Simulation summary

crystal, symmetry, case, functional, remark, result
(100) Ga5NPAs3 surface, Imm2, slab thickness = 7.6 Å, DFT-HSE06, -, mean NN distance 2.255 Å; film thickness t from the outermost nuclear positions 7.048 Å; minimum atomic pair distance r_min 1.912 Å
Ag2CdSiSTe3, P1, -, PBE0, -, calculated bandgap energy 1.66 eV
Ti3CuZn2, P4/mmm, -, PET-OMat-S (machine-learned potential), doubtful: the cell is unstable against strain in DFT, arithmetic mean of the Voigt and Reuss shear moduli 32.59 GPa; E_Hill 88.94 GPa; elastic tensor component C11 118.5 GPa; elastic tensor component C12 107.8 GPa; elastic tensor component C13 97.37 GPa; elastic tensor component C33 144.7 GPa
Y4ScAu5, P4/mmm, "(110) surface, 7.4 Å film", DFT-HSE06, -, work function Φ 3.34 eV